1. RbNaCdSnS4 (I-4, tetragonal): PBEsol elastic modulus C13 19.38 GPa, elastic modulus C33 23.41 GPa, elastic modulus C44 12.00 GPa, isotropic Poisson ratio (VRH) 0.311, longitudinal acoustic velocity (polycrystalline average) 3.449 km s⁻¹, polycrystalline transverse sound velocity 1.807 km s⁻¹
2. Pd4AuGaP (P4/mmm, tetragonal): r2SCAN ρ_calc 11.26 g/cm³, mean nearest-neighbour distance 2.526 Å, a 3.936 Å, c 6.885 Å, average nearest-neighbor distance at the 12-coordinate Au site 2.812 Å
3. CdI2-type VI2: HSE06+D3(BJ) computed electronic band gap 3.51 eV
4. GaAlB2P4 (Cm, monoclinic): PET-MAD-S 1.6 (machine-learned potential) heat of formation -0.37 eV/atom
5. V3CuN (Pm-3m): r2SCAN cell volume per atom 11.6 Å³ per atom
6. BaSrTa2O6 (P4/mmm, tetragonal): r2SCAN cell volume per atom 13.4 Å³ per atom
7. Hf3CO2 (Immm, orthorhombic), +2% biaxial (001) strain at constant perpendicular cell length: CHGNet 0.3.0 (machine-learned potential) lowest zone-centre optic mode frequency (negative when imaginary) -177.8 cm^-1
8. Cd2Hg2ZnSe5 (Cm, monoclinic): PBEsol cell volume per atom 27.1 Å³ per atom